- substitutional P on Si site 9 (4 Ti, 1 Ge and 1 Si neighbors) in the amorphous Ti0.50(Si,Ge)0.50 contact layer on Si0.5Ge0.5 (sample 6): r²SCAN (VASP, relaxed) segregation energy relative to the bulk -1.43 eV, n-SBH change 0.0129 eV, dopant-induced volume change ΔV -0.642 Å3
- B for Si in plane 5 (site 1, with 4 Si as neighbours) at a contact of amorphous Ti0.50Si0.50 on Si, sample 3: r²SCAN (VASP, relaxed) segregation energy relative to the bulk -0.697 eV, n-SBH change 0.937 eV, dopant-induced volume change ΔV -11.2 Å3
- selenium dopant on germanium site 10 (surrounded by 3 Ti, 1 Ge and 2 Si) in an amorphous Ti0.50(Si,Ge)0.50 contact layer on Si0.5Ge0.5 (wide sample 7): PET-MAD (a learned potential, unrelaxed) segregation energy relative to the bulk -1.75 eV
- Sb for Si in plane 2 (site 4, with 2 Ti and 3 Si as neighbours) at a contact of amorphous Ti0.50Si0.50 on Si, sample 23: HSE06 + SOC segregation energy relative to the bulk -1.47 eV, n-SBH change -0.278 eV
- Se for Si in the film (site 14, with 5 Ti and 2 Si as neighbours) at a contact of amorphous Ti0.50Si0.50 on Si, wide sample 6: r²SCAN (VASP, relaxed) segregation energy relative to the bulk -1.75 eV, n-SBH change 0.0134 eV, dopant-induced volume change ΔV 2.85 Å3
- a-Ti0.50(Si,Ge)0.50/Si0.5Ge0.5 junction with Si replaced by S at site 1 of the amorphous layer (neighbors: 4 Ti + 3 Si, sample 4): r²SCAN (VASP, relaxed) segregation energy relative to the bulk -2.58 eV, n-SBH change 0.164 eV, dopant-induced volume change ΔV -3.95 Å3
- sample 9 of the contact of amorphous Ti0.50Si0.50 on silicon with Si replaced by Ga at plane 3, site 1 (4 Si neighbours): r²SCAN (VASP, relaxed) segregation energy relative to the bulk -1.07 eV, n-SBH change 0.255 eV, dopant-induced volume change ΔV -0.714 Å3
- Sb_Si at the a-Ti0.62(Si,Ge)0.38/Si0.5Ge0.5 contact (sample 2, plane 2, site 3, neighbors: 1 Ti, 2 Ge, 2 Si): HSE06 + SOC segregation energy relative to the bulk -1.64 eV, n-SBH change -0.0148 eV